1. zinc- and vanadium-codoped wurtzite AlN, with 4.17% and 2.08% of cation sites occupied, respectively, stress-free, one quasi-random Al45Zn2VN48 cell: GGA-PBEsol (remark: the same calculation in r2SCAN+rVV10 missed its lab check) electromechanical coupling kt² 7.3 %
2. wurtzite AlN with Sc on 25% of the cation sites, with the dopants filling whole columns along c, stress-free, Al36Sc12N48 cell: r²SCAN (remark: the same calculation in r2SCAN+rVV10 missed its lab check) electromechanical coupling kt² 14.2 %
3. zinc- and tantalum-codoped wurtzite AlN, with 16.7% and 8.33% of cation sites occupied, respectively, stress-free, one quasi-random Al36Zn8Ta4N48 cell: DFT-LDA (remark: the same calculation in r2SCAN+rVV10 missed its lab check) electromechanical coupling kt² 8.6 %
4. wurtzite GaN doped with 16.7% Gd on the cation sites, (0001) film at -1% biaxial strain, one quasi-random Ga40Gd8N48 cell: DFT-LDA (remark: not checked against measurements) electromechanical coupling kt² 3.1 %